DFT results

Within r²SCAN+rVV10, La6Ru2PtCl3 in C2/m is found to have a bare plasma frequency ωpl of 2.63 eV, an RMS Fermi velocity of 4.60 ×10⁵ m/s, an electrical resistivity times electron MFP of 34.5 ×10⁻¹⁶ Ω m², a smallest principal plasma frequency of 0.79 eV, a largest principal value of ωp of 3.18 eV and an electrical resistivity times electron mean free path (ρ·λ) for transport along the best axis of 23.8 ×10⁻¹⁶ Ω m².

Within r2SCAN, trigonal PtRhSn2 in P-3m1, #164 is found to have a bare plasma frequency ωpl of 7.11 eV, an RMS Fermi velocity of 9.97 ×10⁵ m/s, an electrical resistivity times electron MFP of 9.86 ×10⁻¹⁶ Ω m², a smallest principal plasma frequency of 5.34 eV, a largest principal value of ωp of 7.85 eV and an electrical resistivity times electron mean free path (ρ·λ) for transport along the best axis of 8.21 ×10⁻¹⁶ Ω m².